Simulation summary

Nb (Im-3m), freestanding 1.17-nm-thick (110)-oriented thin film, slab of 5 atomic layers, ordered O adlayer (6.4 atoms/nm²) on the top surface / r2SCAN meta-GGA (remark: not checked against measurements) / oxygen adsorption energy ΔE_ads per adatom (referenced to ½ O2, negative if favorable, without zero-point correction): -4.66 eV
CuAl2 (I4/mcm), free-standing 0.75 nm thick (101) film, 12 atomic layers, both faces Al-terminated and cut 0.34 Å above the next Cu layer, with 4.3 O atoms/nm² adsorbed in an ordered layer on the top face / PBEsol on rescaled r²SCAN geometries (remark: not checked against measurements) / oxygen adsorption energy ΔE_ads per adatom (referenced to ½ O2, negative if favorable, without zero-point correction): -3.90 eV